{"formula": "hexagonal Co4 Sb2 Si1(11-20) slab", "sg": "P63/mmc", "xc": "r2SCAN", "E_vac − EF [eV]": 4.65}
{"formula": "trigonal Mg3 Ni2(11-20) slab", "sg": "P-3m1", "case": "without spin polarization", "xc": "r2SCAN", "E_vac − EF [eV]": 3.73}